Computed values

Task: estimate the r2SCAN + spin-orbit coupling result for BaRhIrCu in R3m.
Answer: magnetocrystalline anisotropy constant 0.75 MJ/m³ and E_MAE 0.21 meV per magnetic atom

Task: estimate the r2SCAN + spin-orbit coupling result for ZrCo6Si4 in P-6m2.
Answer: magnetocrystalline anisotropy constant 0.11 MJ/m³ and E_MAE 0.030 meV per magnetic atom

Task: estimate the HSE06 + spin-orbit coupling result for electrons in cubic perovskite CsCaBr3 in Pm-3m.
Answer: Seebeck coefficient S at T = 900 K and doping concentration 1e+18 cm⁻³ -525 μV K⁻¹, Seebeck coefficient S at T = 900 K and doping concentration 1e+19 cm⁻³ -331 μV K⁻¹, Seebeck coefficient S at T = 900 K and doping concentration 1e+20 cm⁻³ -176 μV K⁻¹ and Seebeck coefficient S at T = 900 K and doping concentration 1e+21 cm⁻³ -117 μV K⁻¹

Task: estimate the r2SCAN+rVV10 result for Hg2TeS in I-42d.
Answer: zz component of the Hg electric-field-gradient tensor in its principal axis system -4.96 ×10²¹ V/m², EFG asymmetry (Hg) 0.62, Hg NQCC (absolute value) 46.4 MHz and max. NQR freq. (Hg) 24.7 MHz

Q: What does r2SCAN shifted to the HSE06 gap give for CsRhF6 in R-3?
A: The direct contribution to the absorption coefficient at 589 nm is 14 per μm.

Q: What does r2SCAN meta-GGA give for the Co2Si/Si(100) interface, with segregated Ga?
A: The interface energy per unit area is 0.65 J/m2.

Task: estimate the r2SCAN meta-GGA result for the 197Au Mössbauer spectrum of AuGaSn in P-1.
Answer: quadrupolar splitting for Au -0.92 mm/s, zz component of the Au electric-field-gradient tensor in its principal axis system -7.85 ×10²¹ V/m² and EFG asymmetry (Au) 0.84

Task: estimate the r2SCAN meta-GGA result for SrLaPd in C2/m.
Answer: average Bader charge of Sr 1.06 e, average Bader charge of La 0.79 e and average Bader charge of Pd -1.79 e

Task: estimate the r2SCAN meta-GGA result for Na3Ag3HgF8 in R-3m.
Answer: zz component of the Hg electric-field-gradient tensor in its principal axis system 4.44 ×10²¹ V/m², EFG asymmetry (Hg) 0.01, Hg NQCC (absolute value) 41.5 MHz and max. NQR freq. (Hg) 20.8 MHz

Q: What does HSE06 with a spin-orbit shift give for MgAl2S4 on BiBrTe?
A: The calculated bandgap of BiBrTe is 1.226 eV and the calculated bandgap of MgAl2S4 is 3.018 eV.

Task: estimate the r2SCAN+rVV10 result for AuNb2S6 in C2/m.
Answer: zz component of the Au electric-field-gradient tensor in its principal axis system 15.1 ×10²¹ V/m², EFG asymmetry (Au) 0.22, Au NQCC (absolute value) 199 MHz and max. NQR freq. (Au) 100 MHz

Task: estimate the HSE06 hybrid DFT result for Ba3ScIr2O9 in P-3m1.
Answer: calculated minimum direct band gap 0.49 eV

Task: estimate the r2SCAN + spin-orbit coupling result for Ba3BN3 in P4/mmm (remark: The undoped crystal's own electrons and holes change the coefficient by 10 μV/K or more up to 10¹⁸ per cm³ at 600 K and up to 10¹⁹ at 900 K, and the second set's often at heavier doping and lower temperature too. Those values hang on the gap, and on giving electrons and holes the same relaxation time. r2SCAN usually makes a gap too narrow. HSE06 gives these bands a gap of 1.31 eV).
Answer: Seebeck coefficient along c at zero doping and T = 900 K -209 μV K⁻¹

Q: What does r2SCAN meta-GGA give for the 193Ir Mössbauer spectrum of CoGeIrO6 in P-31c?
A: The quadrupolar splitting for Ir is 1.34 mm/s, the zz component of the Ir electric-field-gradient tensor in its principal axis system is 8.61 ×10²¹ V/m² and the EFG asymmetry (Ir) is 0.25.

Task: estimate the r2SCAN+U result for Mn3Cr4CmO12 in Im-3 (600 K).
Answer: phonon thermal conductivity for a grain size of 100 nm 2.4 W/m·K and mode-heat-capacity-weighted average anharmonic linewidth as a percentage of frequency 4.3

Q: What does r2SCAN+U give for TiNbO4 in I-4m2?
A: The minimum Nb–O interatomic distance is 1.98 Å and the minimum Ti–O interatomic distance is 2.01 Å.

Q: What does r2SCAN meta-GGA give for HfCoPdZn in F-43m?
A: The asymptotic Curie temperature is 165 K.

Q: What does r2SCAN + spin-orbit coupling give for CoNi12Sb3 in P4/mmm?
A: The local orbital moment on Co for spin quantisation along the c axis is 0.089 μ_B and the m_orb(Co) for M ∥ a is 0.080 μ_B.

Q: What does r2SCAN meta-GGA give for FeRuIr in Imm2?
A: The EFG asymmetry (Fe) is 0.60 and the EFG asymmetry (Ru) is 0.30.

Task: estimate the r2SCAN meta-GGA result for Ta9VO25 in I-4.
Answer: Fröhlich coupling constant α for holes 6.22

Task: estimate the r2SCAN + spin-orbit coupling result for FeNiPt4 in Cmmm.
Answer: magnetocrystalline anisotropy constant 1.09 MJ/m³, E_MAE 0.29 meV per magnetic atom, μ₀H_K 3.5 T, magnetic hardness parameter κ 1.48 and theoretical (BH)_max 125 kJ/m³

Q: What does r2SCAN shifted to the HSE06 gap give for Ca2N2Se in P-1?
A: The direct contribution to the absorption coefficient at 589 nm is 11 per μm.

Q: What does r2SCAN with HSE06 band edges give for Gd_Y in hexagonal Y2O2S (defect formation energy minimized over growth conditions)?
A: The formation energy ΔEf with the Fermi level at the center of the bandgap is 0.01 eV.

Q: What does HSE06 + spin-orbit coupling give for holes in Sr3AlSb3 in Cmce?
A: The Seebeck coefficient S at T = 600 K and doping concentration 1e+21 cm⁻³ is 47 μV K⁻¹.